{"compound": "Ag2CdGeS3Se", "space_group": "Cm, #8", "method": "PET-OMat-S+D3(BJ) (machine-learned potential)", "lowest Γ-point phonon frequency excluding acoustic modes (imaginary reported as negative) [cm⁻¹]": 28.21}
{"compound": "TiAl2Si", "space_group": "I-4m2, #119", "method": "GGA-PBEsol", "bulk elastic modulus [GPa]": 124}
{"compound": "CaZrO3 (calcium zirconate)", "space_group": "R-3, #148", "method": "MS-PBEl", "remark": "doubtful", "orientationally averaged effective hole mass (harmonic average) [m_e]": 2.590}
{"compound": "ordered Hg0.25Zn0.5Cd0.25S0.25Se0.75", "space_group": "Cm, #8", "system": "-1.5% biaxial strain in the (001) plane", "method": "Stillinger-Weber (force field)", "cell volume per atom [Å³/atom]": 24.1}
{"compound": "Na2LaScSeS3", "space_group": "Pm, #6", "system": "+2% biaxial strain in the (010) plane, other dimensions held", "method": "vdW-DF3-opt2", "energy difference ΔE with respect to the unstrained lattice [meV/atom]": 5.792, "direction-averaged in-plane stress σip (positive for tension) [GPa]": 1.964}
{"compound": "Mg3AuAg2", "space_group": "P4/mmm, #123", "method": "r²SCAN", "cell volume per atom [Å³/atom]": 17.8}
{"compound": "CaPdAlSi2", "space_group": "I-4m2, #119", "system": "+1.2% biaxial strain in the (100) plane", "method": "r²SCAN", "cell volume per atom [Å³/atom]": 17.8}
{"compound": "SrMn2P2", "space_group": "P-3m1, #164", "method": "r²SCAN", "remark": "doubtful: it relaxed to a cell whose proportions differ from the given one's by over 8%", "cell volume per atom [Å³/atom]": 22.1}
{"compound": "VAg", "space_group": "P4/nmm, #129", "system": "at 16 GPa", "method": "GGA-PBEsol", "theoretical bandgap [eV]": 0.00}
{"compound": "ordered CsPbBr0.5Cl2.5", "space_group": "Cm, #8", "method": "r2SCAN+rVV10", "cell volume per atom [Å³/atom]": 33.7}
{"compound": "Al5P3Sb2", "space_group": "R3m", "system": "-4.5% biaxial strain in the (10-10) plane", "method": "PET-OMat-S (machine-learned potential)", "remark": "without LO-TO splitting", "highest optical phonon frequency at Γ [cm⁻¹]": 457}
{"compound": "Pb6Bi3IBr2", "space_group": "C2/m, #12", "method": "GGA-PBEsol", "cell volume per atom [Å³/atom]": 34.2}
{"compound": "B3As2Sb", "space_group": "Imm2, #44", "system": "+1.5% uniaxial strain along [010]", "method": "GGA-PBEsol", "length of lattice vector a [Å]": 3.482, "b [Å]": 10.61, "cell parameter along the c axis [Å]": 4.912, "theoretical density [g cm⁻³]": 5.564, "average nearest-neighbor distance [Å]": 2.107, "shortest B–neighbor distance in the first coordination shell [Å]": 2.085}
{"compound": "Ba2RuTaO6", "space_group": "Fm-3m, #225", "method": "GGA-PBEsol", "remark": "without LO-TO splitting", "highest optical phonon frequency at Γ [cm⁻¹]": 785}
{"compound": "CsCaBr2Cl", "space_group": "Cmmm, #65", "method": "GGA-PBEsol", "conduction-band effective mass [m_e]": 0.45}
{"compound": "Nb2AlC", "space_group": "Cm, #8", "method": "GGA-PBEsol", "average DOS within approximately ±0.4 eV of the Fermi level [states/eV per atom]": 0.348, "highest Γ-point phonon frequency of the simulation cell [cm⁻¹]": 660.4}